First-principles data

| crystal | space group | theory | result |
|---|---|---|---|
| Zn3GaAl | C2/m | r2SCAN | electric field gradient (EFG) V_zz at gallium nuclei -7.28 ×10²¹ V/m²; Ga quadrupolar asymmetry parameter η_Q 0.15; magnitude of e²qQ/h at the Ga site 30.1 MHz; highest Ga NQR frequency 15.1 MHz; electric field gradient (EFG) V_zz at aluminum nuclei -1.12 ×10²¹ V/m²; Al quadrupolar asymmetry parameter η_Q 0.72 |
| Mn6OF11 | Cm | r²SCAN+U | magnetisation μ_0M 0.46 T |
| ordered Rb2Mg0.5Cd0.5Pb | C2/m | HSE06 | computed smallest direct gap 0.50 eV; computed E_gap with SO coupling 0.16 eV; computed minimum direct band gap with spin-orbit coupling 0.50 eV |
| FeP3O9 | P-1 | HSE06 | computed band-gap energy 3.47 eV |
| TlCaPO4 | P21/m | r²SCAN+rVV10 shifted to the HSE06 gap | long-wavelength index of refraction 1.80; high-frequency dielectric constant ε_∞ 3.23; n(589 nm) 1.83; optical birefringence (λ → ∞) 0.020; Δn at 589 nm 0.022; Abbe number 37 |
| Cs2WBr6 | Fm-3m | r²SCAN+U+rVV10 | net magnetization 0.00 Bohr magnetons per atom |
| ScNiAs2 | P4/nmm | r2SCAN | L* 78; a* value 4; CIELAB b* 1; CIELAB chroma 4 |
| B-type Gd2Si2O7 | - | r2SCAN | net magnetization 0.00 Bohr magnetons per atom |
| Fe4Ni3Pd | Pmma | r2SCAN | ⟨V_Bader⟩(Fe) 10.8 Å³; ⟨V_Bader⟩(Ni) 12.0 Å³; ⟨V_Bader⟩(Pd) 15.7 Å³ |
| Tl2BaThS4 | P2/m | r²SCAN+rVV10 | DOS effective mass m_d* of the conduction band 2.7 m0; conduction-band effective DOS at room temperature 1.1e+20 cm⁻³; energy of the next conduction band above the lowest one 0.26 eV; effective mass (holes) 0.48 m0; density-of-states mass m_d* for holes 0.50 m0; 300 K effective density of valence-band states N_V 8.9e+18 cm⁻³ |
| CuVS2 | P63/mmc | r2SCAN | net magnetization 0.00 Bohr magnetons per atom |
| La2ScAl2 | P4/mbm | r2SCAN | maximum ρλ over the transport axes 23.2 ×10⁻¹⁶ Ω m² |
| Cu6MgOF11 | P1 | r²SCAN+U | convex hull distance ΔE_hull 107 meV atom⁻¹; volumetric mass density 4.51 g/cc |
| Zr4PtZn | I422 | r2SCAN | absorption cross section per unit volume of a small sphere in water from 400 to 700 nm 17 μm²/μm³; absorption cross section per unit volume of a small sphere in water from 700 to 1350 nm 4.0 μm²/μm³ |
| HfTaFe2 | P4/mmm | r2SCAN | plasma frequency 3.72 eV; RMS Fermi velocity 3.68 ×10⁵ m/s; bulk resistivity × electron mean free path 13.9 ×10⁻¹⁶ Ω m²; smallest principal plasma frequency 3.66 eV; ħω_p (max) 3.75 eV; best-axis ρλ 13.7 ×10⁻¹⁶ Ω m² |
| Ca2Au3ZnGe4 | P-4m2 | r2SCAN | cell volume per atom 20.0 Å3/atom |